DFT results

Q: What does r2SCAN meta-GGA give for a B_Si-P_Si pair in sinoite (disilicon dinitride oxide) (most stable geometry for each charge state) (remark: the supercell may bias an open shell's anisotropy; not checked against measurements)?
A: The change in formation energy per unit tensile biaxial strain in the (001) plane for charge state +1 with the Fermi level at the valence band maximum is 272 meV/% and the strain derivative of the defect formation energy under uniaxial tension along [100], charge state +1, Fermi level at the VBM is 121 meV/%.

Task: estimate the HSE06 hybrid DFT result for a C_O-C_Si pair in alpha-quartz silica in P3_221, trigonal (most stable geometry for each charge state) (remark: the supercell may bias an open shell's anisotropy; not checked against measurements).
Answer: change in formation energy per unit tensile biaxial strain in the (001) plane for charge state +1 with the Fermi level at the valence band maximum 207 meV/%, strain derivative of the defect formation energy for uniaxial stress along [100] (tensile strain positive), charge state +1, E_F at the VBM, minimum over defect orientations 63 meV/% and formation energy change per unit tensile strain under [100] uniaxial stress, highest value over orientations, q = +1, E_F at the valence band maximum 170 meV/%

Q: What does DD-r2SCAN give for a Li_Mg-Li_Mg pair in MgO (magnesium oxide) in Fm-3m, cubic (most stable geometry for each charge state) (remark: the supercell may bias an open shell's anisotropy; not checked against measurements)?
A: The lowest (most negative or least positive) strain derivative of the formation energy among defect orientations, (001) biaxial tension, q = 0 is -53 meV/%, the largest (most positive or least negative) strain derivative of the formation energy among defect orientations, (001) biaxial tension, q = 0 is -11 meV/%, the minimum ∂E_form/∂ε over orientations, uniaxial tension along [110] with lateral relaxation, charge state 0 is -78 meV/% and the strain derivative of the defect formation energy for uniaxial stress along [110] (tensile strain positive), charge state 0, maximum over defect orientations is 28 meV/%.

Task: estimate the r2SCAN meta-GGA result for the point defect Ti_Y in bixbyite yttrium oxide (most stable geometry for each charge state) (remark: the supercell may bias an open shell's anisotropy; not checked against measurements).
Answer: slope of the defect formation energy versus biaxial strain in the (001) plane (tensile positive) for charge state 0 99 meV/%, minimum ∂E_form/∂ε over orientations, uniaxial tension along [110] with lateral relaxation, charge state 0 37 meV/% and strain derivative of the defect formation energy for uniaxial stress along [110] (tensile strain positive), charge state 0, maximum over defect orientations 43 meV/%

Q: What does DD-r2SCAN give for the point defect Ni_i in monoclinic hafnium oxide (most stable geometry for each charge state) (remark: the supercell may bias an open shell's anisotropy; not checked against measurements)?
A: The change in formation energy per unit tensile biaxial strain in the (001) plane for charge state +1 with the Fermi level at the valence band maximum is -125 meV/% and the strain derivative of the defect formation energy under uniaxial tension along [100], charge state +1, Fermi level at the VBM is -56 meV/%.